DFT results

DD-RSH-CAM gives Ba-site Mg in tetragonal barium titanate (remark: the perfect host is probably unstable at 0 K; this charge state isn't settled) a r_min(Mg–O), charge state q = +4 of 1.99 Å and a Mg displacement from the ideal lattice site, charge state +4 of 0.88 Å.